Simulation summary

## Ir (#225), Ru impurity on the (111) surface, unreconstructed, with the B step (close-packed, with a triangular microfacet), on the vicinal (332) surface with terraces 12.5 Å wide, one Ru per 8.1 Å of step, with Ru in place of a step-edge Ir atom
DFT-PBEsol results
remark: converged only to about 0.04 eV
work-function shift Δφ with respect to the clean surface: 0.11 eV

## Rh (#225), atomic Cl adsorbate on the (111)-oriented surface, unreconstructed, with the B step (close-packed, with a triangular microfacet), on the vicinal (332) surface with terraces 12.3 Å wide, one Cl per 8.0 Å of step, with Cl at the step, bonded to 2 Rh of the step's edge
DFT-PBEsol results
remark: converged only to about 0.04 eV
work-function shift Δφ with respect to the clean surface: 0.19 eV

## Cu (#225), Pb impurity on the (111) surface, unreconstructed, with the B step (close-packed, with a triangular microfacet), on the vicinal (332) surface with terraces 11.7 Å wide, one Pb per 7.6 Å of step, with Pb in place of a step-edge Cu atom
DFT-PBEsol results
remark: converged only to about 0.04 eV
work-function shift Δφ with respect to the clean surface: -0.08 eV

## Ru (#194), Mn impurity on the (0001) surface, unreconstructed, with the B step (close-packed, with a triangular microfacet), on the vicinal (01-19) surface with terraces 10.5 Å wide on average, between A and B steps in turn, one Mn per 8.1 Å of step, with Mn attached to the step as an adatom
DFT-PBEsol results
remark: converged only to about 0.04 eV
work-function shift Δφ with respect to the clean surface: -0.08 eV

## Al (#225), atomic F adsorbate on the (111)-oriented surface, unreconstructed, with the B step (close-packed, with a triangular microfacet), on the vicinal (332) surface with terraces 13.1 Å wide, one F per 8.5 Å of step, with F in the terrace's middle, bonded to 1 Al of the terrace
DFT-PBEsol results
remark: converged only to about 0.04 eV
work-function shift Δφ with respect to the clean surface: 0.40 eV